DFT results

cubic boron monophosphide, Niᵢ, neutral defects, 1 × 10²⁰ cm⁻³, 300 K, RTA by HSE06 (partly with r²SCAN force constants) + T-matrix and Boltzmann transport (remark: the same calculation in r2SCAN missed its lab check) → frequency below which phonons carry 50% of the heat 6.6 THz, mean free path below which phonons carry 50% of the heat 160 nm
molybdenum (Mo) (Im3̄m, #229), free-standing (100) slab, 1.73 nm thick,, conduction along [011] at 300 K, 11 atomic planes thick by PBEsol on rescaled r²SCAN geometries (remark: not checked against measurements) → ballistic conductance per unit width at E − E_F = -0.2 eV 17.8 G₀/nm, ballistic conductance per unit width at E − E_F = -0.1 eV 18.6 G₀/nm, ballistic conductance per unit width at E − E_F = +0.1 eV 20.1 G₀/nm, ballistic conductance per unit width at E − E_F = +0.2 eV 21.5 G₀/nm
amorphous SiO₂ surface bearing 4.1 OH groups per nm², bis(tert-butylimido)bis(dimethylamido)molybdenum adsorbed on a full inhibitor layer of acetic acid (bound by AcOH + OH* → C2H3O2* + H2O; 3.4 per nm²), less one molecule per cell,, A = 1.45 nm² per cell by r²SCAN+rVV10 (remark: one patch of a glass that a learned potential made; the slab has a lower form) → shortest H–Si distance between the molecule and the surface (H in the molecule, Si in the surface) 3.05 angstrom, vertical distance of the precursor's Mo above the undisturbed layer's highest heavy atom 0.0 angstrom, q_Bader of the adsorbed molecule 0.04 e
Ti at the Σ11 (113) symmetric tilt boundary about [11̄0] in fcc Ir, substitutional at Ir site, 8.16 solute atoms/nm² by PBEsol + Landauer transport (remark: the same calculation in r2SCAN missed its lab check on pure metals' clean boundaries; the solute hardly binds there; the solute's site lies off the boundary plane; may not be converged) → change in specific resistance relative to the clean grain boundary 0.884 fΩ m², resistance–area product (RA) 1.16 fΩ m², mean electron reflection probability 70.4 %, areal Landauer conductance 0.6059 ×10¹⁵ S/m²
N/C54-TiSi₂(131) (atomic adlayer, Si/Ti-terminated surface, a < b < c), in-plane cell area 1.11 nm² by rev-vdW-DF2 (remark: not checked against measurements; the surface itself rearranges; lies above a mixture of thinner and denser layers in rev-vdW-DF2) → adsorbate formation energy averaged over the layer, 7.2 nm⁻², with the chemical potential set by N₂(g) -1.18 eV, adsorbate formation energy averaged over the layer, 9.0 nm⁻², with the chemical potential set by N₂(g) -1.13 eV, adsorbate formation energy averaged over the layer, 10.9 nm⁻², with the chemical potential set by N₂(g) -1.17 eV, adsorbate formation energy averaged over the layer, 12.7 nm⁻², with the chemical potential set by N₂(g) -1.15 eV, adsorbate formation energy averaged over the layer, 14.5 nm⁻², with the chemical potential set by N₂(g) -1.13 eV
amorphous InGaZnO4 with 6.9 OH per nm², reaction C3H9OSi* + H* → C3H10OSi at a full inhibitor layer of (dimethylamino)trimethylsilane (bound by SiMe3(NMe2) + H* → SiC3H9* + C2H7N; 3.4 per nm²), 1.16 nm² cell by ωB97M-V//r²SCAN+rVV10 (remark: r2SCAN+rVV10 missed its lab check on layers' densities and losses; one patch of a glass that a learned potential made; the saddle may be that of another motion; the slab has a lower form) → reaction barrier 1.59 eV
amorphous ternary oxide containing indium and gallium in a mole ratio of 1 to 5, O atom (bonded to 4 Ga; 3.03 Å from the defect) at interstitial H (charge +1; as a hydroxyl; nearest metals Ga at 2.3 Å, Ga at 2.6 Å, Ga at 2.6 Å, Ga at 2.7 Å and Ga at 2.9 Å) by r2SCAN (remark: such values missed their lab check; a learned potential made the glass) → nuclear quadrupole coupling constant C_Q of ¹⁷O -1.57 MHz, EFG asymmetry parameter η 0.74
Ru(0001), with a quarter layer of O in hcp hollows (2×2), full inhibitor layer of (dimethylamino)trimethylsilane (bound by SiMe3(NMe2) → SiC3H9* + C2H6N*), 1.76 nm² cell, 1.1 molecules per nm² by r²SCAN+rVV10 (remark: this method missed its lab check on layers' densities and losses) → mean energy of reaction per molecule -2.23 eV, reaction energy of re-inserting the least stable molecule into the layer -2.23 eV
freestanding (001)-oriented monoclinic HfO₂ (P21/c) thin film with a thickness of 8 cation layers, 2 O replaced by 2 F apiece on each surface per 26 Å² cell by HSE06 on r²SCAN+rVV10 geometries (remark: not checked against measurements) → surface energy per unit area (mean of both faces, relative to the crystal and free HF and H2O at 0 K) -0.96 J m⁻², relative energy (references: monoclinic P21/c bulk, free HF and free H₂O, 0 K) -198.3 meV per cation, E(products) − E(reactants) per O replaced by 2 F when the clean slab reacts with HF and liberates H₂O -2.123 eV, abs(E_vac(top face) − E_vac(bottom face)) 0.00 eV, change in ionization potential relative to the bare film (from the bulk VBM, averaged over both surfaces) 1.86 eV
HfO₂:La,Mo (6.25 and 3.12 cat%, respectively) in the monoclinic P21/c phase, stress-free, Hf₂₉La₂MoO₆₄ SQS supercell, one configuration by HSE06 on r²SCAN+rVV10 geometries (remark: not checked against measurements) → relative energy with respect to the ferroelectric Pca2_1 phase -46.2 meV per formula unit
diamond cubic Si (Fd-3m), Pd on Si's site, net spin 0 μB at charge 0 and 1 μB at charge -1 by r2SCAN (remark: the spin is unsure; the carrier changes its orbital on the way; from an extrapolated curve; such barriers missed their lab check, and real ones can be far lower) → classical activation energy for electron capture at charge 0, from the CC diagram 0.00 eV
the aqueous cleavage of the Al-O bond of Al(OH)2(H2O)-OSi(OH)3 (a cluster model of a silicate of Al) by acetic acid, 3 further explicit waters, etchant at 1 mol/L, a path on which the metal first binds the new group by PBE0-D3(BJ)/SMD//B3LYP-D4 (remark: this method missed its lab check; includes the metal's uptake of water; the metal may hold too few waters; forms with a further bridge, which can be much lower, were left out) → Gibbs free energy of the product complex relative to the separated reactants at 25 °C -5.9 kJ mol⁻¹
β-trisilicon tetranitride, Taᵢ, charge +3, spin 1, about S6 symmetry, nucleus: N with 3 Si at 1.69 to 1.74 Å, 4.47 Å from the atom with the most spin, mean of 6 alike by r²SCAN on HSE06 geometries → ¹⁴N nuclear quadrupole coupling constant -2.37 MHz, spin-up minus spin-down electron count in the atom's Voronoi cell 0.004 electrons
bare TiN(100), C atom (bonded to 3 H and C; one of 2 alike) of intact adsorbed acetone, coverage 0.86 per nm² by r²SCAN+rVV10 → shortest C–H bond length 1.09 angstrom, maximum C–H bond length 1.10 angstrom, length of the C–C bond 1.52 angstrom, height z (z = 0 at the top heavy atom of the adsorbate-free surface) 2.9 angstrom
aluminium nitride (AlN), Ge_Al by r2SCAN (remark: this charge state isn't settled) → Bader charge of the Ge atom in charge state +1 2.06 e, Bader charge of the Ge atom in charge state -1 0.99 e
amorphous In-Ga-Zn oxide (In:Ga:Zn = 1:2:1), In atom (bonded to 6 O; 3.46 Å from the defect) at interstitial H (charge +1; as a hydroxyl; nearest metals Zn at 2.5 Å, Zn at 2.5 Å, Zn at 2.5 Å, Ga at 3.2 Å and Ga at 3.2 Å) by HSE06 on r²SCAN geometries (remark: such values missed their lab check, which had only other elements; a learned potential made the glass) → ¹¹⁵In nuclear quadrupole coupling constant (C_Q) -218 MHz